First-principles data

CsGeO₆I (space group P312, no. 149), neutral H at an interstitial site, calculated in a cell of 27 atoms; GGA-PBEsol; net spin magnetic moment per cell: 1 μB; maximum local spin moment: 0.164 μB
Ta2NbVO10 (space group Amm2), Ti substituting for Ta (site 1 of 2), 1 in 4; r²SCAN; cell parameter a: 7.034 Å; cell parameter along the b axis: 7.033 Å; lattice constant c: 9.271 Å; average bond length at the dopant site (5 nearest neighbors): 1.902 Å; per-atom volume change ΔV/V0: 0.689 %
CeRhIn₅ (space group P4/mmm, no. 123), Ru substituting for Rh, 1/4 substitution; GGA-PBEsol; net spin magnetic moment per cell: 2.575 μB; maximum local spin moment: 0.539 μB
Al₆N₂P₃As (space group Cm, no. 8), neutral P monovacancy (site 2 of 3), 36-atom cell, chemical potentials of the pure elements; PET-MAD-S 1.6 (machine-learned potential); formation enthalpy: 3.4 eV
InAuAs₂ (space group C2/m, no. 12); r2SCAN+SOC; density of electronic states g(E) within roughly 0.2 eV on either side of the Fermi level: 0.217 states/eV per atom; mean carrier speed at the Fermi energy: 9.251 10⁵ m/s
Ca₂RhPt₃ (space group R3̄m, no. 166); r2SCAN+D3(BJ)-ATM; density of electronic states g(E) within roughly 0.4 eV on either side of the Fermi level: 0.480 states/eV per atom
(010)-oriented CrSi₂ surface (space group Fddd, no. 70), 9.5 Å thick; HSE06 (remark: doubtful); workfunction: 4.5 eV [observed: CrSi2 (C40, P6222): work function 3.9 eV]
HfZr₂O (space group Pnna, no. 52), neutral Hf monovacancy, 32-atom cell, chemical potentials of the pure elements; r2SCAN+D3(BJ); formation enthalpy: 3.2 eV
(100)-oriented Y₂ZrSb₃ surface (space group I4/mmm, no. 139), 8.5 Å thick; r²SCAN; γ_surf: 1.1 J m-2
(110)-oriented Ca₂AuBi surface (space group Fm3̄m, no. 225), 10.6 Å thick; HSE06 (remark: doubtful: it includes the strain energy of another functional's geometry); γ_surf: 0.6 J m-2
Sn₃Bi₆Sb₂As (space group C2/m, no. 12); optPBE-vdW; formation enthalpy: 0.1 eV/atom
GaSBr (space group Pmn2₁, no. 31), two-dimensional crystal, N = 2 layers; PBEsol+D3(BJ); CBM depth below vacuum: 4.4 eV
BaAu2ZnIn (space group I-4m2), (100) surface, 4.5 Å film; vdW-DF3-opt2 (remark: doubtful: it includes the strain energy of another functional's geometry); γ_surf: 0.8 J m-2
(010)-oriented monoclinic NiWO₄ surface, 5.6 Å thick; vdW-DF (remark: not the ground state); maximum local spin moment: 1.574 μB
ZrVCo₄ (space group F4̄3m, no. 216); r²SCAN; cell parameter a: 6.787 Å
Y₅CN₄ (space group R3̄m, no. 166); r²SCAN; density of electronic states g(E) within roughly 0.4 eV on either side of the Fermi level: 0.236 states/eV per atom
(111)-oriented Zr₃Sn surface (space group Pm3̄m, no. 221), 10.2 Å thick; v2-sregTM; density of electronic states g(E) within roughly 0.2 eV on either side of the Fermi level: 1.166 states/eV per atom
Sc₅SiSe₄S (space group C2/m, no. 12); r²SCAN; calculated bandgap energy: 0.0 eV
(010)-oriented ZrTa₅C₆ surface (space group Cmmm, no. 65), 6.7 Å thick; r²SCAN; γ_surf: 1.7 J m-2
SrMgPt₂Si₂ (space group P3̄m1, no. 164), neutral Mg interstitial, calculated in a cell of 54 atoms; r²SCAN; largest host-atom relaxation distance: 0.455 Å
BaLaSb (space group I4/mmm), Bi substituting for Sb, 1 in 10; HSE06; density of electronic states g(E) within roughly 0.4 eV on either side of the Fermi level: 0.887 states/eV per atom
Ga2AlAsTe3 (space group Cm); GGA-PBEsol (remark: without LO-TO splitting); maximum zone-center phonon frequency (no LO-TO splitting): 360 1/cm
trigonal GeSb₄Te₇, Zr substituting for Sb (site 2 of 2), 1/16 substitution; PET-OMat-S (machine-learned potential) (remark: doubtful: it includes the strain energy of another functional's geometry); substitutional energy: -1.8 eV
CaHf3N4 (space group P63/mmc), neutral N interstitial, 48-atom cell, from the pure elements; SevenNet-l3i5 (machine-learned potential); formation enthalpy: 2.0 eV